Calculated properties

Crystal & Space group & Case & Theory & Remark & Result \\
\hline
τ-boride Ti2Co21B6 & - & - & DFT-PBEsol & - & mean spin polarisation of a current that phonons alone scatter 69 %; largest spin polarisation along any direction of a current that phonons alone scatter 69 %; size of the mean spin polarisation of a current that phonons alone scatter 69 %; phonon-limited resistivity at 300 K along the best direction 31.75 μΩ cm \\
TaPdPt2 & I4/mmm, tetragonal & - & r2SCAN with the coupling to phonons & - & Sommerfeld coefficient γ in r2SCAN 3.81 mJ/(mol K²) \\
Sc2Ta2C3N & I4/mmm, tetragonal & - & r2SCAN, for the best-conducting or the mean polarisation & above a zero of ε1 at 1.32 eV that is too damped to count & energy of the lowest plasmon for the best-conducting or the mean polarisation 16.32 eV \\
NiRuAl2 & P4/mmm & spin-orbit: if heavy & DFT-r2SCAN & - & phonon-limited resistivity at 300 K along the best direction in r2SCAN, with any correction for spin-orbit coupling 3.84 μΩ cm; ratio of the highest to the lowest resistivity by direction in r2SCAN, with any correction for spin-orbit coupling 1.18; phonon-limited resistivity at 77 K by Ziman's formula in r2SCAN, with any correction for spin-orbit coupling 0.36 μΩ cm; rise of the phonon-limited resistivity with temperature at 300 K in r2SCAN, with any correction for spin-orbit coupling 0.405 % per K; Drude lifetime of the electrons at 300 K 51.9 fs; plasma energy in r2SCAN 4.82 eV \\
Al2Mo3N6 & P63/mcm & - & r2SCAN+rVV10 & - & density 6.70 g/cm³; energy above competing phases -28 meV/atom; cohesive energy 5.97 eV/atom \\
CaZn2Ge2 & I4/mmm, tetragonal & - & DFT-r2SCAN & - & calculated band gap 0.00 eV \\
Ca2BiTaO6 (001) & P21, monoclinic & - & DFT-r2SCAN & - & surface energy 0.79 J/m² \\
Sc4TaNb3O16 & Pmm2 & - & DFT-r2SCAN & - & static dielectric constant 80.2 \\